{"formula": "GeSSe", "sg": "P21/c", "xc": "r²SCAN+rVV10", "G-modulus [GPa]": 8, "E [GPa]": 21}
{"formula": "PbTb2Te4", "sg": "Pnma", "xc": "hybrid DFT (HSE06)", "remark": "4f levels left out", "theoretical direct band gap [eV]": 1.67, "theoretical band gap including spin-orbit coupling [eV]": 1.20, "measured": "PbTb2Te4 (phase not stated): band gap 0.49 eV"}
{"formula": "In3Pd2Y3", "sg": "Cmcm", "case": "(021) face", "xc": "DFT (r2SCAN)", "WF [eV]": 3.40}
{"formula": "GeTe2", "sg": "Fdd2", "xc": "r²SCAN+rVV10", "total magnetic moment per atom [μB/atom]": 0.00}
{"formula": "AlSc3Si2", "sg": "Immm", "xc": "r²SCAN+rVV10", "crystal density [g cm⁻³]": 3.24, "decomposition energy ΔE_d (compound minus competing phases) [meV atom⁻¹]": 41, "cohesive energy [eV per atom]": 5.07, "DOS at the Fermi level [per eV per atom]": 0.55}
{"formula": "Rh16Pt7Ge", "sg": "Cm", "xc": "DFT (r2SCAN)", "crystal density [g cm⁻³]": 15.04, "decomposition energy ΔE_d (compound minus competing phases) [meV atom⁻¹]": 30, "cohesive energy [eV per atom]": 5.50, "DOS at the Fermi level [per eV per atom]": 1.39}
{"formula": "Mg2PtSi2", "sg": "C2/m", "xc": "DFT (r2SCAN)", "formation energy from the elements [eV per atom]": -0.53}
{"formula": "Mn2O6WZn", "sg": "R3", "xc": "DFT (r2SCAN)", "theoretical VBM–CBM gap [eV]": 1.44}
{"formula": "Al14O33Sr12", "sg": "I-4", "case": "N(O)", "xc": "r²SCAN, against HSE06's band edges", "position of the defect's donor level below E_CBM [eV]": 1.56, "deepest defect transition level, from the nearer of the VBM and CBM [eV]": 1.28, "acceptor ionization energy ΔE_A from the valence band edge [eV]": 1.28, "classical barrier for nonradiative carrier capture [eV]": 0.03, "acceptor-related photoluminescence band maximum ħω_max [eV]": 0.40}
{"formula": "LaIr2As2", "sg": "P4/nmm", "case": "(112) surface", "xc": "r²SCAN+rVV10", "surface energy σ [J/m^2]": 1.19}
{"formula": "Fe7Mn", "sg": "I4/mmm", "case": "neutral v(Fe)", "xc": "DFT (r2SCAN)", "net magnetic moment of the vacancy supercell relative to the pristine supercell [μ_B]": -1.59}
{"formula": "MoO2V", "sg": "Pc", "xc": "r²SCAN+U", "total magnetic moment per atom [μB/atom]": 0.00}